Computed values

r2SCAN meta-GGA run on Hf2S (P63/mmc) finished: formation energy = -1.17 eV/atom
r2SCAN meta-GGA run on cubic CdPtSi (F-43m, no. 216) finished: formation energy = -0.22 eV/atom
r2SCAN meta-GGA run on cubic Cu3Ba4LiO6 (Im-3m, no. 229) finished: formation energy = -1.99 eV/atom
r2SCAN meta-GGA run on orthorhombic Ni2Mg2Pu (Pmmn, no. 59) finished: formation energy = -0.08 eV/atom
r2SCAN+rVV10 run on rhombohedral AlYO3 (R-3c, no. 167) finished: formation energy = -3.69 eV/atom [expt.: AlYO3 (perovskite, Pnma): formation enthalpy -1813.4 kJ/mol, or -3.7589 eV/atom (298 K)]
r2SCAN+rVV10 run on tetragonal RbTe2O4Cl (P4/mmm, no. 123) finished: formation energy = -1.22 eV/atom
r2SCAN+rVV10 run on tetragonal Mo2KAs2 (I4/mmm, no. 139), spin polarization neglected finished: formation energy = -0.37 eV/atom
DFT (PBE) run on orthorhombic Ru2Sc4BaSb (Cmcm, no. 63) finished: formation energy = -0.67 eV/atom
r2SCAN+rVV10 run on AlAc4Te3 (Pm-3m) finished: formation energy = -1.42 eV/atom
r2SCAN meta-GGA run on CsLa2H2S2 (R-3m) finished: formation energy = -1.53 eV/atom
r2SCAN meta-GGA run on Ba5NiCuAg3 (Cmc21) finished: formation energy = -0.12 eV/atom
r2SCAN+rVV10 run on ZnGaTeI (P-3m1) finished: formation energy = -0.40 eV/atom